ωB97M-V/C-PCM//B3LYP-D4 predicts that Si-H cleavage by HF(aq) in Si(OH)₃-H (3 further explicit waters, etchant at 1 mol/L, associative path) (remark: this method missed its lab check) has a largest free energy barrier at 25 °C measured from the reactants or any preceding minimum of 77.9 kJ mol⁻¹ and a log10 of the Eyring rate constant per bond (s⁻¹) at 25 °C and 1 M etchant of -0.9.
DLPNO-CCSD(T)/CBS//B3LYP-D4 plus ωB97M-V/SMD solvation predicts that the aqueous cleavage of the Al-O bond of [C2H8AlO8]⁺ (SMILES O=C1[O][Al+:1](<-[OH2])(<-[OH2])(<-[OH2])(<-[OH2:2])[O]C1=O, between its mapped atoms) by water (3 further explicit waters, in pure water, water exchange) (remark: this method missed its lab check; ωB97M-V's barriers on metals are below measured ones) has a largest free energy barrier at 25 °C measured from the reactants or any preceding minimum of 37.3 kJ mol⁻¹ and a log10 of the reaction rate per bond in 1/s from the Eyring equation for pure water at 25 °C of 6.3.
ωB97M-V/C-PCM//B3LYP-D4 predicts that H₂PO₄⁻ attack on cluster-modeled low-k organosilicate (Si(OSiH₃)₂(CH₃)-OSiH₃) in water with Si-O bond rupture (3 further explicit waters, etchant at 1 mol/L, associative path) (remark: this method missed its lab check) has a largest free energy barrier at 25 °C measured from the reactants or any preceding minimum of 66.9 kJ mol⁻¹ and a log10 of the Eyring rate constant per bond (s⁻¹) at 25 °C and 1 M etchant of 1.1.
ωB97M-V/SMD//B3LYP-D4 gives the aqueous cleavage of the Si-O bond of Si(OH)2-O in the ring Si(OH)2O(SiH2O)3 (a cluster model of SiO2) by H3PO4 (3 further explicit waters, etchant at 1 mol/L, associative path) (remark: this method missed its lab check) a largest free energy barrier at 25 °C measured from the reactants or any preceding minimum of 72.5 kJ mol⁻¹, a log10 of the Eyring rate constant per bond (s⁻¹) at 25 °C and 1 M etchant of 0.1 and a base-10 logarithm of the second-order rate constant per bond in L/(mol·s) from the Eyring equation at 25 °C and infinite dilution of 0.1.